Task: estimate the HSE06 result for Al<sub>2</sub>CS (I-42d).
Answer: computed E<sub>gap</sub> 2.5 eV

Task: estimate the r2SCAN result for ScB3O6 (C2).
Answer: heat of formation -2.9 eV per atom

Task: estimate the r2SCAN result for the (100) surface of Mg3N2 (Pn-3m).
Answer: ionization potential 3.4 eV

Q: What does PBEsol+DMFT at 600 K with a fixed double counting, paramagnetic give for La<sub>2</sub>TiN<sub>3</sub> (C2/c) (double counting: fixed, bands: pbesol, kelvin: 600)?
A: The energy gap from paramagnetic DMFT is 0.0 eV, the DFT+DMFT mass enhancement factor is 1.03, the γ<sub>DMFT</sub> per f.u. is 5.0 mJ/(mol K²), the max. long-lived local moment m<sub>z</sub> (DMFT, PM phase) is 0.05 μ_B and the largest equal-time local moment along one axis in DMFT is 1.408 μ_B.

Task: estimate the r2SCAN result for HfFe (Pm-3m).
Answer: bulk modulus B 157 GPa

Task: estimate the r2SCAN result for Ag<sub>2</sub>Ga<sub>2</sub>Se<sub>3</sub>S (C2).
Answer: volume 24 A^3/atom

Q: What does the RPA on formation and cohesion (on r²SCAN's orbitals) give for Ce2Ru2Tl (Cmmm)?
A: The energy of formation from the elements within the RPA is -0.314 eV per atom.

Q: What does r²SCAN+rVV10 give for the (100) surface of NaAg4F5 (I4/m)?
A: The surface energy is 0.6 J/m2.

Q: What does r2SCAN give for Mg2CdSe3 (Cc)?
A: The heat of formation is -1.2 eV per atom.

Q: What does r²SCAN+rVV10 give for (CH<sub>6</sub>N<sub>3</sub>)(C<sub>3</sub>H<sub>2</sub>O<sub>5</sub>N<sub>5</sub>)·H<sub>2</sub>O (P-1)?
A: The shear modulus of elasticity is 8 GPa and the Young's modulus is 22 GPa.

Task: estimate the r2SCAN result for the (100) surface of CaTeO3 (P21).
Answer: ionization potential 6.0 eV

Task: estimate the r2SCAN result for the (0001) surface of Y5Ge3 (P63/mcm) (another cut).
Answer: surface energy 1.2 J/m2